Relaxed structures from a DFT study of Na on Zn's site at the threading mixed (a+c) dislocation in ZnO (P63mc)

They can include metastable forms and reference structures, such as a clean host or a free molecule. Learned potentials proposed many of the starting structures, and made any amorphous part.

The defect in the dipole's cell (NaO336Zn335, charge -1), relaxed in r2SCAN:
672
Lattice="19.4025 -19.5811 2.2742 19.1206 19.5811 -3.3933 0 0 10.4225" pbc="T T T"
O 21.902 9.298 -1.953
O 17.113 12.104 -2.015
O 23.561 12.125 -1.978
O 15.633 15.003 -1.953
O 20.355 12.103 -1.922
Zn 28.368 7.477 -1.752
O 18.915 14.915 -1.815
O 22.146 14.926 -1.808
Zn 13.821 10.29 -1.68
Zn 26.737 10.244 -1.598
O 17.667 17.731 -1.611
O 20.879 17.716 -1.599
Zn 15.465 13.086 -1.484
Zn 26.888 4.737 -1.356
Zn 25.159 7.482 -1.414
Zn 17.023 10.216 -1.428
Zn 23.518 10.259 -1.377
Zn 25.188 13.055 -1.39
Zn 18.693 7.418 -1.308
Zn 21.952 7.454 -1.273
Zn 20.28 10.228 -1.323
Zn 18.715 13.018 -1.297
Zn 21.962 13.04 -1.274
Zn 17.264 15.828 -1.186
Zn 20.515 4.663 -1.102
Zn 23.738 4.678 -1.141
Zn 20.524 15.825 -1.119
Zn 35.749 0.915 -0.978
Zn 32.539 1.291 -0.967
Zn 28.882 2.086 -1.032
Zn 25.749 1.908 -0.914
Zn 19.274 18.619 -0.889
Zn 30.676 -0.558 -0.787
Zn 19.355 1.901 -0.822
Zn 22.556 1.896 -0.838
O 32.905 4.764 -0.653
Zn 27.719 -0.858 -0.564
Zn 24.532 -0.895 -0.535
O 8.455 1.94 -0.511
O 11.653 1.885 -0.529
Zn 34.596 3.754 -0.429
O 7.221 4.704 -0.284
Zn 26.594 -3.675 -0.214
Zn 13.01 0.559 -0.214
O 10.552 4.624 -0.125
O 9.028 7.473 -0.087
O 31.735 -4.383 0.038
Zn 29.92 -3.573 0.044
Zn 3.652 0.913 0.035
Zn 6.851 0.93 0.018
Zn 10.03 0.876 0.004
O 29.887 4.76 0.038
O 10.696 10.31 0.039
Zn 28.399 -6.432 0.107
Zn 17.029 -3.747 0.158
Zn 5.588 3.732 0.249
O 12.308 7.384 0.163
O 28.275 7.527 0.213
Zn 8.836 3.715 0.309
O 13.876 10.297 0.316
Zn 31.643 -6.301 0.447
Zn 31.583 3.943 0.437
O 13.956 4.404 0.354
Zn 7.365 6.543 0.435
O 26.669 10.291 0.371
Zn 12.125 3.576 0.517
O 15.474 7.358 0.482
O 15.521 13.119 0.508
O 26.853 4.714 0.61
Zn 10.597 6.474 0.601
Zn 29.948 6.615 0.635
O 25.121 7.488 0.553
O 17.061 10.233 0.56
O 23.487 10.283 0.596
O 25.13 13.11 0.583
Zn 15.582 -6.586 0.701
O 12.347 -4.738 0.655
O 33.849 -1.702 0.666
O 18.72 7.405 0.678
O 21.95 7.446 0.703
O 20.285 10.243 0.657
O 18.73 13.055 0.686
O 21.94 13.08 0.704
O 10.746 -7.5 0.819
O 17.247 4.547 0.778
O 23.741 4.648 0.833
Zn 12.234 9.29 0.785
Zn 28.34 9.375 0.832
O 17.283 15.889 0.804
Zn 33.348 -3.632 0.871
O 28.952 1.978 0.941
O 20.53 4.622 0.883
Zn 13.824 6.332 0.935
Zn 13.809 12.2 0.938
O 20.505 15.881 0.864
Zn 14.009 -9.364 0.959
O 35.761 1.012 1.007
O 32.56 1.383 1.003
Zn 14.049 -3.936 1.061
O 22.577 1.846 1.146
O 25.778 1.859 1.068
Zn 26.778 6.6 1.096
Zn 15.4 9.27 1.066
Zn 25.126 9.352 1.143
O 19.24 18.686 1.091
O 7.596 -7.475 1.202
Zn 12.426 -6.601 1.238
O 9.301 -4.697 1.226
O 30.619 -0.555 1.177
O 16.163 1.717 1.185
O 19.371 1.829 1.164
Zn 28.496 3.851 1.171
Zn 17.064 12.111 1.207
Zn 15.568 14.956 1.241
Zn 17.075 6.473 1.255
Zn 23.581 6.539 1.33
Zn 18.654 9.3 1.253
Zn 21.909 9.326 1.282
Zn 20.335 12.104 1.308
Zn 23.567 12.13 1.261
Zn 10.822 -9.354 1.419
O 24.543 -0.955 1.445
O 27.705 -0.916 1.41
Zn 35.502 -0.92 1.4
Zn 15.578 3.626 1.358
Zn 20.345 6.524 1.378
Zn 18.875 14.889 1.404
Zn 22.122 14.905 1.425
O 6.206 -4.641 1.484
O 11.329 -1.956 1.526
O 21.337 -0.963 1.49
Zn 25.369 3.742 1.476
O 34.529 3.886 1.527
O 14.921 -1.38 1.56
O 18.118 -1.023 1.562
Zn 32.501 -0.633 1.554
Zn 18.897 3.725 1.555
Zn 22.16 3.734 1.579
Zn 17.631 17.664 1.618
Zn 20.846 17.676 1.63
Zn 9.255 -6.582 1.72
O 8.168 -1.829 1.667
O 12.966 0.583 1.741
Zn 10.949 -3.845 1.778
O 23.342 -3.753 1.768
O 26.598 -3.749 1.776
O 4.967 -1.837 1.76
Zn 24.208 0.949 1.848
Zn 27.443 1.003 1.764
Zn 30.678 1.471 1.772
Zn 34.224 1.963 1.808
O 20.128 -3.761 1.863
Zn 17.82 0.904 1.928
Zn 20.994 0.944 1.893
O 20.141 -14.889 2.047
O 23.357 -14.884 1.965
O 21.901 -6.549 2.033
O 25.145 -6.542 1.993
O 10.047 0.948 1.977
O 3.675 0.957 2.017
O 6.879 0.979 1.997
O 21.9 -12.116 2.123
O 25.146 -12.099 2.085
O 23.567 -9.328 2.101
O 26.83 -9.305 2.134
O 28.417 -6.494 2.096
O 16.964 -3.884 2.118
Zn 7.826 -3.719 2.102
O 29.927 -3.641 2.06
Zn 29.392 -1.714 2.133
Zn 14.85 0.631 2.109
O 20.34 -9.344 2.221
O 18.691 -6.595 2.237
Zn 4.633 -3.724 2.241
Zn 22.964 -1.852 2.196
Zn 26.167 -1.845 2.173
O 5.611 3.776 2.234
Zn 19.846 -18.696 2.349
O 16.982 -14.829 2.26
O 18.692 -12.095 2.304
Zn 19.765 -1.859 2.273
Zn 13.047 -1.455 2.345
O 31.389 3.687 2.29
O 8.878 3.777 2.3
Zn 16.584 -1.974 2.38
Zn 9.825 -0.976 2.353
Zn 6.586 -0.923 2.438
O 7.386 6.575 2.418
O 17.114 -9.335 2.503
O 31.685 -6.343 2.472
Zn 21.766 -4.647 2.522
Zn 24.982 -4.63 2.473
Zn 3.362 -0.94 2.485
O 12.208 3.672 2.521
Zn 21.768 -15.881 2.554
O 15.483 -12.083 2.647
Zn 28.256 -4.565 2.557
Zn 33.059 4.644 2.603
O 10.639 6.503 2.589
O 29.86 6.529 2.602
Zn 18.585 -15.901 2.68
Zn 23.537 -13.057 2.685
Zn 25.204 -10.232 2.733
Zn 23.542 -7.442 2.673
Zn 26.786 -7.403 2.702
O 15.49 -6.549 2.665
Zn 18.631 -4.696 2.715
Zn 11.729 1.742 2.689
Zn 2.073 1.851 2.741
Zn 5.28 1.881 2.711
Zn 8.49 1.874 2.72
Zn 20.326 -13.078 2.789
Zn 21.984 -10.266 2.781
Zn 28.443 -10.222 2.826
Zn 20.353 -7.472 2.803
O 12.28 9.284 2.78
O 28.266 9.316 2.799
O 13.92 -9.311 2.925
Zn 30.032 -7.351 2.89
O 13.849 -3.67 2.913
O 33.425 -3.558 2.89
Zn 7.238 4.676 2.94
O 13.882 6.322 2.938
O 13.891 12.18 2.924
Zn 17.153 -13.044 3.046
Zn 18.783 -10.259 2.98
Zn 31.606 -4.41 3.032
O 12.314 -12.054 3.126
Zn 17.167 -7.474 3.105
O 28.36 3.714 3.139
Zn 10.535 4.586 3.086
O 26.7 6.525 3.065
Zn 9.008 7.476 3.131
O 15.451 9.24 3.06
O 25.084 9.317 3.112
O 12.335 -6.51 3.206
Zn 15.507 -4.662 3.212
O 17.114 6.428 3.243
O 18.679 9.277 3.236
O 17.109 12.108 3.198
O 23.559 12.126 3.233
O 15.619 14.998 3.238
Zn 15.594 -10.253 3.333
Zn 30.06 4.695 3.288
O 23.539 6.485 3.305
O 21.9 9.3 3.258
Zn 10.656 10.337 3.26
O 20.352 12.106 3.289
O 10.736 -9.285 3.386
O 35.467 -0.851 3.377
O 15.644 3.544 3.365
O 20.342 6.478 3.359
Zn 12.244 7.386 3.372
O 18.901 14.92 3.391
O 22.14 14.928 3.403
Zn 13.991 -13.005 3.493
O 32.419 -0.581 3.518
O 18.904 3.656 3.545
O 25.286 3.66 3.451
Zn 13.842 4.408 3.535
Zn 28.369 7.477 3.458
Zn 13.822 10.299 3.544
Zn 14.008 -7.472 3.573
O 22.12 3.663 3.561
Zn 26.737 10.244 3.613
O 17.649 17.73 3.603
O 20.87 17.717 3.612
O 9.169 -6.507 3.688
O 10.809 -3.709 3.742
O 30.598 1.352 3.741
Zn 15.413 7.358 3.695
Zn 15.457 13.083 3.745
Zn 12.412 -10.222 3.787
O 24.129 0.866 3.83
O 27.341 0.918 3.752
O 34.224 2.09 3.781
Zn 25.158 7.484 3.797
Zn 17.02 10.218 3.782
Zn 23.517 10.26 3.834
Zn 25.187 13.056 3.82
Zn 12.516 -4.678 3.905
Zn 33.809 -1.852 3.867
O 17.775 0.831 3.905
O 20.941 0.865 3.873
Zn 26.885 4.741 3.854
Zn 18.692 7.42 3.902
Zn 21.951 7.457 3.937
Zn 20.278 10.231 3.887
Zn 18.712 13.022 3.913
Zn 21.96 13.042 3.938
Zn 17.209 4.604 3.986
Zn 17.247 15.825 4.038
Zn 10.844 -7.455 4.065
O 7.739 -3.639 4.074
O 29.284 -1.826 4.113
O 14.771 0.575 4.069
Zn 20.513 4.664 4.109
Zn 23.735 4.681 4.069
Zn 20.515 15.825 4.091
O 4.58 -3.662 4.218
O 22.9 -1.924 4.174
O 26.102 -1.922 4.152
Zn 35.739 0.899 4.233
Zn 32.532 1.29 4.236
Zn 28.872 2.092 4.173
O 19.862 -18.637 4.332
O 19.705 -1.936 4.251
O 12.958 -1.322 4.308
O 9.735 -0.885 4.34
Zn 25.739 1.916 4.295
Zn 19.262 18.617 4.322
Zn 7.637 -7.461 4.448
O 16.582 -2.103 4.356
O 6.516 -0.85 4.418
Zn 16.147 1.855 4.395
Zn 19.351 1.902 4.389
Zn 22.55 1.898 4.374
O 21.777 -15.835 4.534
Zn 9.332 -4.724 4.474
O 21.691 -4.696 4.496
O 24.928 -4.677 4.453
O 28.223 -4.626 4.536
O 3.313 -0.876 4.465
Zn 30.655 -0.531 4.454
O 23.506 -7.456 4.65
O 32.905 4.76 4.559
O 18.574 -15.833 4.655
O 23.538 -13.025 4.663
O 25.202 -10.221 4.713
O 26.783 -7.42 4.688
O 18.526 -4.76 4.681
Zn 6.199 -4.66 4.724
Zn 21.318 -0.893 4.718
Zn 24.514 -0.894 4.676
Zn 27.669 -0.83 4.65
O 2.027 1.907 4.719
O 5.238 1.934 4.69
O 8.454 1.937 4.7
O 11.652 1.884 4.682
O 20.305 -13.04 4.763
O 21.955 -10.252 4.755
O 28.468 -10.217 4.814
O 20.286 -7.489 4.771
Zn 11.248 -2.077 4.767
Zn 14.887 -1.303 4.791
Zn 18.102 -0.912 4.784
Zn 34.594 3.746 4.781
O 18.728 -10.25 4.948
O 30.072 -7.365 4.885
Zn 8.128 -1.88 4.898
O 7.218 4.698 4.926
O 17.103 -13 5.011
Zn 23.321 -3.688 4.996
Zn 26.558 -3.676 5.012
Zn 4.934 -1.873 4.991
Zn 13.009 0.559 4.997
Zn 18.282 -17.737 5.099
O 17.071 -7.512 5.072
O 31.699 -4.397 5.08
Zn 20.13 -3.681 5.095
Zn 29.813 -3.542 5.119
O 10.55 4.62 5.086
O 9.021 7.46 5.123
Zn 23.396 -14.916 5.198
Zn 25.134 -6.484 5.221
O 15.344 -4.774 5.166
Zn 3.648 0.912 5.247
Zn 6.849 0.928 5.229
Zn 10.028 0.875 5.216
Zn 20.203 -14.933 5.287
Zn 25.158 -12.098 5.316
O 15.512 -10.272 5.299
Zn 23.582 -9.299 5.335
Zn 21.913 -6.494 5.269
Zn 28.385 -6.423 5.346
O 29.895 4.761 5.25
O 10.675 10.271 5.251
Zn 21.941 -12.121 5.361
Zn 26.821 -9.276 5.359
Zn 17.027 -3.747 5.369
O 12.307 7.374 5.374
O 28.277 7.526 5.424
Zn 17.078 -14.895 5.507
O 13.896 -13.042 5.457
Zn 18.764 -12.114 5.549
Zn 20.382 -9.321 5.462
O 13.898 -7.522 5.537
Zn 18.733 -6.54 5.482
Zn 5.584 3.728 5.461
Zn 8.834 3.713 5.52
O 13.891 10.263 5.535
O 13.956 4.399 5.565
Zn 7.359 6.535 5.647
O 26.671 10.291 5.582
Zn 17.186 -9.348 5.747
Zn 31.633 -6.333 5.657
Zn 12.125 3.574 5.728
Zn 31.587 3.932 5.65
O 15.479 7.345 5.693
O 15.527 13.105 5.734
O 12.322 -10.269 5.752
O 26.852 4.718 5.82
Zn 10.595 6.471 5.811
Zn 29.951 6.615 5.845
O 25.122 7.489 5.765
O 17.069 10.224 5.77
O 23.49 10.283 5.807
O 25.133 13.11 5.794
Zn 15.58 -12.135 5.892
Zn 15.581 -6.584 5.911
O 12.348 -4.736 5.866
O 33.822 -1.685 5.854
O 18.722 7.401 5.889
O 21.951 7.445 5.914
O 20.289 10.239 5.867
O 18.74 13.048 5.895
O 21.945 13.078 5.915
O 10.746 -7.499 6.03
O 17.247 4.542 5.988
O 23.737 4.651 6.043
Zn 12.234 9.284 5.989
Zn 28.341 9.374 6.043
O 17.329 15.884 6.021
Zn 33.359 -3.627 6.111
O 28.945 1.988 6.146
O 20.529 4.621 6.094
Zn 13.825 6.328 6.146
O 20.522 15.88 6.073
Zn 14.009 -9.363 6.17
O 35.755 1.008 6.215
O 32.557 1.398 6.206
Zn 13.8 12.185 6.151
Zn 14.049 -3.931 6.273
O 25.766 1.87 6.277
Zn 26.78 6.603 6.308
Zn 15.412 9.255 6.279
O 19.255 18.689 6.3
Zn 12.422 -12.118 6.372
O 7.596 -7.474 6.413
Zn 12.426 -6.599 6.449
O 9.3 -4.696 6.437
O 30.602 -0.519 6.408
O 16.161 1.715 6.397
O 19.369 1.828 6.375
O 22.572 1.847 6.357
Zn 28.497 3.86 6.379
Zn 25.128 9.353 6.354
Zn 17.074 12.102 6.415
Zn 17.079 6.467 6.467
Zn 23.582 6.541 6.542
Zn 18.661 9.296 6.465
Zn 21.913 9.324 6.493
Zn 20.342 12.099 6.52
Zn 23.571 12.128 6.472
Zn 15.594 14.956 6.458
Zn 10.822 -9.353 6.63
O 27.653 -0.871 6.617
Zn 35.479 -0.926 6.618
Zn 15.577 3.624 6.57
Zn 20.347 6.523 6.59
Zn 18.901 14.879 6.619
Zn 22.133 14.903 6.636
O 6.204 -4.64 6.695
O 11.327 -1.955 6.737
O 21.328 -0.963 6.701
O 24.523 -0.951 6.655
Zn 25.365 3.751 6.69
O 34.529 3.886 6.738
O 14.916 -1.383 6.771
O 18.112 -1.023 6.773
Zn 32.487 -0.623 6.774
Zn 18.897 3.723 6.767
Zn 22.158 3.735 6.791
Zn 17.646 17.663 6.823
Zn 20.854 17.675 6.84
Zn 9.255 -6.582 6.931
O 8.165 -1.829 6.878
Zn 10.948 -3.845 6.989
O 23.318 -3.753 6.979
O 26.538 -3.745 6.997
O 29.682 -3.542 7.029
O 4.963 -1.836 6.971
O 12.964 0.583 6.953
Zn 27.432 1.036 6.989
Zn 30.674 1.493 6.991
Zn 34.221 1.962 7.02
O 18.231 -17.669 7.074
O 20.117 -3.761 7.073
Zn 17.818 0.904 7.14
Zn 20.991 0.944 7.106
Zn 24.203 0.953 7.06
O 23.354 -14.887 7.176
O 21.895 -6.552 7.245
O 25.132 -6.547 7.203
O 10.046 0.949 7.188
O 3.672 0.957 7.228
O 6.877 0.979 7.209
O 20.136 -14.894 7.259
O 21.897 -12.12 7.334
O 25.142 -12.103 7.296
O 23.561 -9.333 7.312
O 26.822 -9.311 7.344
O 28.406 -6.485 7.335
O 16.959 -3.885 7.33
Zn 7.824 -3.718 7.313
Zn 29.331 -1.684 7.321
Zn 14.849 0.63 7.32
O 20.336 -9.347 7.432
O 18.688 -6.597 7.449
Zn 22.952 -1.853 7.41
Zn 26.146 -1.841 7.386
O 5.61 3.776 7.446
O 16.979 -14.834 7.472
O 18.69 -12.098 7.516
Zn 4.629 -3.724 7.451
Zn 19.759 -1.86 7.485
O 31.385 3.684 7.506
O 8.876 3.777 7.511
Zn 19.842 -18.698 7.561
O 31.691 -6.53 7.594
Zn 16.579 -1.975 7.592
Zn 13.044 -1.454 7.557
Zn 9.823 -0.975 7.565
Zn 6.583 -0.923 7.649
O 7.385 6.576 7.631
O 17.112 -9.338 7.714
Zn 21.75 -4.651 7.736
Zn 24.948 -4.64 7.69
Zn 3.357 -0.94 7.696
O 12.208 3.672 7.732
Zn 21.765 -15.884 7.766
Zn 28.231 -4.536 7.778
Zn 33.057 4.642 7.815
O 10.637 6.502 7.801
O 29.858 6.528 7.813
Zn 18.581 -15.908 7.89
Zn 23.534 -13.061 7.896
O 15.483 -12.085 7.859
Zn 25.198 -10.237 7.944
Zn 23.533 -7.449 7.885
Zn 26.776 -7.408 7.907
O 15.489 -6.551 7.876
Zn 18.624 -4.699 7.927
Zn 11.728 1.742 7.901
Zn 5.278 1.881 7.922
Zn 8.488 1.874 7.932
Zn 20.323 -13.082 8
Zn 21.98 -10.271 7.993
Zn 28.427 -10.239 8.042
Zn 20.348 -7.476 8.014
Zn 2.069 1.85 7.952
O 12.279 9.278 7.989
O 28.265 9.315 8.01
O 13.921 -9.312 8.136
Zn 30.036 -7.379 8.094
O 13.848 -3.671 8.126
O 33.591 -3.492 8.066
Zn 18.78 -10.263 8.192
Na 31.506 -4.353 8.173
Zn 7.237 4.676 8.152
O 13.882 6.32 8.15
O 13.874 12.185 8.163
Zn 17.151 -13.049 8.258
O 12.316 -12.053 8.337
Zn 17.165 -7.477 8.316
O 28.359 3.705 8.349
Zn 10.533 4.585 8.297
O 26.701 6.522 8.277
Zn 9.007 7.476 8.344
O 15.453 9.238 8.275
O 25.085 9.315 8.324
O 12.335 -6.511 8.417
Zn 15.504 -4.665 8.424
O 18.681 9.275 8.449
Zn 15.593 -10.256 8.545
Zn 30.053 4.695 8.499
O 17.114 6.426 8.456
O 23.54 6.482 8.517
Zn 10.661 10.337 8.464
O 10.738 -9.285 8.597
O 35.5 -0.826 8.591
O 15.645 3.542 8.577
O 20.343 6.476 8.57
Zn 12.243 7.382 8.582
Zn 13.99 -13.01 8.704
O 32.453 -0.576 8.736
O 25.289 3.654 8.665
Zn 13.842 4.406 8.746
Zn 14.007 -7.473 8.784
O 18.905 3.654 8.757
O 22.123 3.662 8.773
O 9.17 -6.507 8.899
Zn 15.413 7.354 8.907
Zn 12.413 -10.222 8.999
O 10.809 -3.708 8.953
O 24.137 0.864 9.043
O 27.357 0.905 8.98
O 30.606 1.342 8.961
O 34.227 2.098 8.995
Zn 12.515 -4.679 9.115
Zn 33.851 -1.854 9.08
O 17.778 0.83 9.117
O 20.945 0.864 9.085
Zn 17.21 4.602 9.199
Zn 10.845 -7.455 9.277
O 7.741 -3.638 9.285
O 14.772 0.574 9.28
O 4.588 -3.662 9.428
O 22.913 -1.923 9.39
O 26.127 -1.918 9.369
O 29.333 -1.889 9.351
O 19.857 -18.639 9.543
O 19.711 -1.935 9.463
O 12.96 -1.322 9.52
O 16.584 -2.103 9.569
O 9.737 -0.884 9.551
O 6.519 -0.849 9.629
Zn 16.149 1.854 9.607
O 21.776 -15.835 9.745
Zn 7.639 -7.462 9.659
Zn 9.334 -4.724 9.685
O 21.701 -4.693 9.71
O 24.952 -4.672 9.674
O 3.32 -0.875 9.675
O 28.312 -4.591 9.796
O 18.572 -15.835 9.865
O 23.537 -13.024 9.874
O 25.203 -10.218 9.925
O 23.51 -7.454 9.862
O 26.789 -7.414 9.895
O 18.531 -4.758 9.894
Zn 6.204 -4.662 9.935
Zn 21.326 -0.894 9.929
O 2.031 1.91 9.93
O 5.241 1.937 9.902
O 20.305 -13.04 9.974
O 21.956 -10.251 9.967
O 28.468 -10.214 10.033
O 20.288 -7.487 9.983
Zn 11.25 -2.077 9.979
Zn 14.889 -1.303 10.004
Zn 18.106 -0.913 9.996
O 30.1 -7.361 10.112
Zn 8.131 -1.879 10.109
O 17.104 -13.001 10.223
O 18.729 -10.25 10.16
Zn 23.335 -3.687 10.208
Zn 4.938 -1.873 10.202
Zn 18.275 -17.74 10.308
O 17.073 -7.512 10.283
Zn 20.135 -3.681 10.307
Zn 23.395 -14.916 10.41
Zn 25.139 -6.484 10.435
O 15.347 -4.776 10.378
Zn 20.201 -14.933 10.497
Zn 25.157 -12.096 10.527
O 15.512 -10.272 10.511
Zn 23.582 -9.298 10.547
Zn 21.915 -6.493 10.481
Zn 21.94 -12.12 10.572
Zn 26.821 -9.271 10.572
Zn 17.078 -14.896 10.718
O 13.895 -13.044 10.668
Zn 20.383 -9.32 10.674
O 13.899 -7.522 10.749
Zn 18.735 -6.54 10.693
Zn 18.764 -12.114 10.76
O 12.322 -10.271 10.964
Zn 17.186 -9.348 10.958
Zn 15.58 -12.136 11.103
Zn 12.421 -12.119 11.584
O 18.241 -17.659 12.284
